DFT results

Q: What does PBE+D3(BJ) give for gallium vanadium telluride (GaVTe₄) (P6̄m2, No. 187) (remark: doubtful: the cell's symmetry or starting geometry may have kept it from a lower structure)?
A: The magnetic moment per atom is 0.1 μB/atom.